BaSrPdO3 (space group Imm2)
functional: DFT (r2SCAN)
longitudinal piezoelectric e constant maximised over direction: 0.27 C/m2
effective d33 along the optimum direction: 3.1 pC/N
maximum shear piezoelectric coefficient d: 9.1 pC/N
hydrostatic piezoelectric strain coefficient (magnitude): 1.1 pC/N
maximum g33 over all directions: 18.9 mV m/N
maximum k_t²: 0.3 %

weberite-type Na2Te2O7
functional: DFT (r2SCAN)
Fröhlich α (electrons): 2.01
polaronic binding energy of a conduction electron: 130 meV
polaron-renormalized electron effective mass: 0.66 m_0
averaged LO-phonon energy ELO: 63 meV

Sc6Ru5Si (space group Cmmm)
functional: DFT (r2SCAN)
phonon energy at which the cumulative resistivity at 77 K reaches 50% of its total: 14 meV

YAuSi (space group P63/mmc), Y 3d core level, reference: yttrium, in space group 194
functional: DFT (r2SCAN)
EB referred to the Fermi level: 156.51 eV
core-level shift (CLS): 0.71 eV
initial-state component of the XPS chemical shift: 0.43 eV
final-state contribution to the CLS: 0.28 eV

In2Te3 (indium telluride) (space group Cc, #9)
functional: HSE06 with spin–orbit coupling
number density of carriers of each sign without doping at 600 K: 5.5e+14 cm^-3
number density of carriers of each sign without doping at 900 K: 4.3e+16 cm^-3

rock-salt MgS, temp. 300 K
functional: DFT (r2SCAN)
median mean free path Λ of thermal energy carriers: 18 nm
v_median of heat-carrying phonons: 4.0 km s⁻¹
median lifetime of heat-carrying phonons: 4.8 ps

TlBiTe2 (space group R-3m), at 300 K
functional: r2SCAN+rVV10
lattice thermal conductivity: 1.2 W/m·K
lattice thermal conductivity κl in the absence of isotopic disorder: 1.2 W/m·K
lattice contribution to the thermal conductivity with 100 nm grains: 1.1 W/m·K
thermal diffusivity due to phonons: 1.1 mm²/s
isochoric volumetric heat capacity: 1.18 MJ/(m³ K)
anharmonic linewidth/frequency (heat-capacity-weighted, %): 4.0

GaO (gallium oxide) (space group Imm2, #44), temp. 300 K
functional: DFT (r2SCAN)
cubic anharmonic force as a percentage of the harmonic force at classical thermal displacements: 17
100 × τ_4ph⁻¹/τ_total⁻¹ for heat-carrying modes: 9
percentage of lattice thermal conductivity from wave-like tunnelling: 0.00